First-principles data

| Crystal | Symmetry | System | Functional | Remark | Result |
|---|---|---|---|---|---|
| lanthanum interstitial in amorphous Si4O5N2 | - | charge +3, Fermi level at the gap centre, ⟨lowest-energy site⟩ averaged over the simulation cells | r2SCAN+rVV10 on r2SCAN geometries | not checked against measurements; a learned potential made the glass | E_sol vs. bulk La -0.31 eV; solution energy relative to a free La atom -4.52 eV |
| iridium | Fm-3m, no. 225 | substitutional Sb atom | optB86b-vdW on r2SCAN geometries | not checked against measurements | E_sol(Sb) vs. bulk Sb 1.22 eV |
| Ta5N6 | P6_3/mcm, no. 193 | interstitial Mg atom | optB86b-vdW on r2SCAN geometries | not checked against measurements | E_sol(Mg) vs. bulk Mg -0.37 eV |
| tungsten monocarbide | P-6m2, no. 187 | one Ar atom captured by the C monovacancy, Ar surrounded by 6 W and 8 C, including the cost of creating the vacancy, relative to gas-phase Ar and pure elemental C | r2SCAN+rVV10 on rescaled r2SCAN geometries | not checked against measurements | dissolution energy neglecting zero-point vibrations 11.06 eV; ΔE_sol (with r2SCAN ZPE correction) 11.13 eV |